{"formula": "Au2 Sn1 Sr1 Zn1(100) slab", "sg": "I-4m2", "case": "6.6 Å film", "xc": "HISS", "calculated bandgap energy [eV]": 0.00}
{"formula": "C4 Mo1 Ti1 Zr2", "sg": "C2/m", "xc": "PBEsol", "DOS within ~0.4 eV of E_F [states/eV per atom]": 0.335}
{"formula": "Li1 Rh1 Sn1 Zr1(110) slab", "sg": "F-43m", "case": "6.8 Å film", "xc": "optB88-vdW", "E_vac − E_F [eV]": 3.38}
{"formula": "D022 NbAl3", "case": "neutral Al antisite on the Nb site (Al_Nb), 36-atom cell, Nb-rich", "xc": "HSE06", "remark": "doubtful: it includes the strain energy of another functional's geometry", "defect formation energy [eV]": 4.39}
{"formula": "S1 Sb2 Se2", "sg": "R3m", "case": "two-dimensional structure, 3 layers", "xc": "PBEsol+D3", "remark": "doubtful", "IP [eV]": 6.02}
{"formula": "KLiAgVO4", "sg": "I-4", "xc": "PBEsol+U", "calculated bandgap energy [eV]": 2.43}
{"formula": "Zr3Pd4", "sg": "R-3", "case": "Cu substituting for Pd (site 2 of 3), 1 in 16", "xc": "HSE06", "energy of substitution [eV]": 1.35}
{"formula": "Ge3 Pt6 Si1", "sg": "C2/m", "case": "neutral Pt antisite on the Ge site (Pt_Ge) (8-fold site), 30-atom cell", "xc": "HSE06", "DOS within ~0.4 eV of E_F [states/eV per atom]": 0.261}
{"formula": "Ni1 Pt1 Zr2", "sg": "Pmc21", "xc": "MACE-MPA-0 (machine-learned potential)", "bulk modulus [GPa]": 137}
{"formula": "Cu3 Ni1 Pt2(100) slab", "sg": "C2/m", "case": "11.7 Å film", "xc": "HSE06", "E_vac − E_F [eV]": 4.62}
{"formula": "Ba3 O9 Pb2 Sc1", "sg": "P-3m1", "case": "Cd substitutional on Pb (Cd_Pb), 1 in 4", "xc": "HISS", "DOS within ~0.4 eV of E_F [states/eV per atom]": 0.195}
{"formula": "Al5 As6 Ga3 P2", "sg": "R3m", "case": "neutral Ga monovacancy (V_Ga) (site 1 of 3), 48-atom cell, from the pure elements", "xc": "r2SCAN+D3(BJ)-ATM", "remark": "doubtful", "defect formation energy [eV]": 3.95}
{"formula": "As3 Ga5 P1 Sb1(010) slab", "sg": "Cm", "case": "6.0 Å film", "xc": "HISS+SOC", "E_vac − E_CBM [eV]": 4.65}
{"formula": "SrPdIn", "sg": "P-6m2", "xc": "HSE06", "DOS within ~0.4 eV of E_F [states/eV per atom]": 0.527}
{"formula": "Ir1 Mg1 Sc2(110) slab", "sg": "P4/mmm", "case": "17.6 Å film", "xc": "HSE06", "remark": "doubtful", "DOS within ~0.2 eV of E_F [states/eV per atom]": 0.450}
{"formula": "GaAl3N3Sb", "case": "neutral Sb vacancy in a sheet, 32-atom cell, from the pure elements", "xc": "r2SCAN", "defect formation energy [eV]": 0.06}
{"formula": "Au1 La1 Pd1 Sn2(100) slab", "sg": "P4/nmm", "case": "9.2 Å film", "xc": "MGGAC", "E_vac − E_F [eV]": 4.29}
{"formula": "TiAu4", "sg": "I4/m", "case": "(100) surface, 9.7 Å film", "xc": "r2SCAN+SOC", "E_vac − E_F [eV]": 5.07}
{"formula": "Ag2 Cd1 Se1 Si1 Te3", "sg": "Cm", "xc": "r2SCAN+D3(BJ)", "calculated bandgap energy [eV]": 0.63}
{"formula": "MgY2N", "sg": "P63/mmc", "xc": "r2SCAN", "DOS within ~0.4 eV of E_F [states/eV per atom]": 0.824}
{"formula": "S5 Te1 Zr3", "sg": "R3", "xc": "HSE06+D3", "calculated bandgap energy [eV]": 1.37}
{"formula": "Ge2 V1(11-20) slab", "sg": "P6222", "case": "6.3 Å film", "xc": "BEEF-vdW", "E_vac − E_F [eV]": 4.35}
{"formula": "Al2 Pd1 Sc4 Zn1", "sg": "R-3m", "case": "neutral Al monovacancy (V_Al), 32-atom cell", "xc": "r2SCAN", "DOS within ~0.4 eV of E_F [states/eV per atom]": 0.644}
{"formula": "Na3 P1 S4", "sg": "Pmn21", "xc": "AM05", "ΔH_f [eV/atom]": -0.86}